Computed values

[HSE06 ΔSCF on r2SCAN geometries] InGaZnO4 (P2/m), aluminum-for-gallium substitution next to a zinc-site vacancy, Ga and Zn ordered in rows, charge -2, atom: O with 1 Al at 1.76 Å, 1 Ga at 1.83 Å and 1 Zn at 2.14 Å, 1.8 Å from the defect (remark: such values missed their lab check): O 1s core-level shift relative to the same site in the perfect crystal = -1.53 eV, O 1s binding energy minus its site-averaged value in the defect-free lattice = -1.26 eV
[r2SCAN ΔSCF on r2SCAN+rVV10 geometries] α-cristobalite SiO2(101) with 4.9 Q³ silanols/nm², O atom (in C3H9OSi; bonded to C and Si; accepting an H bond from O) of the adsorbed product of the step O-SiMe3* + H2O2 → O-SiMe2(OMe)* + H2O (earlier: SiMe3(NMe2) binds at O-H and loses NMe2 as HNMe2), adsorption density 0.61 nm⁻² (remark: not checked against measurements; the product may have lower forms): O 1s XPS chemical shift vs. O bonded to both H and O in the free H2O2 molecule = -2.68 eV, initial-state part of the O 1s shift (relative to O bonded to H and O in gaseous H2O2) = -0.90 eV, final-state (screening) part of the O 1s shift (relative to O bonded to H and O in gaseous H2O2) = -1.78 eV